Computed values

lone manganese atom on a free-standing one-layer 1T-SnS2 membrane with two S vacancies, one in each face and as near each other as possible (where it lands) was studied in r²SCAN+rVV10 (remark: this method missed its lab check), where its out-of-plane distance from the centre plane of the sheet equals 0.98 Å.
single nickel atom on free-standing graphene with a divacancy whose 4 rim carbons each carry one H (at the transition state for passing through) was studied in r²SCAN+rVV10, where its out-of-plane distance from the centre plane of the sheet equals 0.90 Å, its net Bader charge of Ni equals 0.50 e, its Hirshfeld-partitioned spin magnetization on Ni equals 0.00 μB, its M_tot equals 0 μB, its shortest nickel–hydrogen distance equals 1.64 Å and its shortest nickel–carbon distance equals 1.88 Å.
one Ti atom on free-standing graphene with a divacancy (where it lands) was studied in r²SCAN+rVV10 (remark: this method missed its lab check), where its out-of-plane distance from the centre plane of the sheet equals 0.86 Å.
Within r²SCAN+rVV10, single Y atom on suspended 1H-MoS2 monolayer with a 21.8° 5-7 tilt grain boundary having S-S bonds (at the transition state for passing through) is found to have an out-of-plane distance from the centre plane of the sheet of 1.53 Å, a net Bader charge of Y of 1.85 e, a shortest yttrium–sulfur distance of 2.46 Å, a shortest yttrium–molybdenum distance of 3.06 Å and a deformation energy of the sheet of 3.75 eV.
one Sc atom on defect-free freestanding single-layer 1T-PtS2 (at the transition state for passing through) was studied in r²SCAN+rVV10, where its out-of-plane distance from the centre plane of the sheet equals 0.40 Å, its net Bader charge of Sc equals 1.74 e, its Hirshfeld-partitioned spin magnetization on Sc equals 0.00 μB, its M_tot equals 1 μB, its shortest scandium–sulfur distance equals 2.39 Å and its shortest scandium–platinum distance equals 2.46 Å.
Within r²SCAN+rVV10, one Ga atom on suspended single-layer 1H-WSe2 with a vacancy cluster of one W plus its six nearest-neighbour Se atoms (where it lands) (remark: this method missed its lab check) is found to have an out-of-plane distance from the centre plane of the sheet of 0.00 Å.
one V atom on free-standing graphene with a four-atom vacancy (one C plus its three nearest neighbours removed) whose 6 rim atoms each carry one H (at the transition state for passing through) was studied in r²SCAN+rVV10, where its out-of-plane distance from the centre plane of the sheet equals 0.27 Å, its net Bader charge of V equals 1.10 e, its Hirshfeld-partitioned spin magnetization on V equals 2.97 μB, its M_tot equals 3 μB, its shortest vanadium–carbon distance equals 2.14 Å and its deformation energy of the sheet equals 1.09 eV.
Within r²SCAN+rVV10, one Al atom adsorbed on suspended graphene with an SW(55-77) defect (where it lands) (remark: this method missed its lab check) is found to have an out-of-plane distance from the centre plane of the sheet of 2.03 Å.